Computed values

At the DD-PBE0 on HSE06 geometries level, N on O's site next to Zn on Sn's site in rutile SnO2 in P42/mnm (charge 0, spin 1/2, about C1 symmetry, nucleus: Sn with 5 O at 2.03 to 2.08 Å and 1 N at 2.17 Å, 2.17 Å from the atom with the most spin) (remark: the isotropic part lacks core polarization) shows an isotropic ¹¹⁹Sn hyperfine coupling constant A_iso of 257 MHz and a ¹¹⁹Sn dipolar hyperfine coupling T (A∥ = a_iso + 2T) of 7.21 MHz.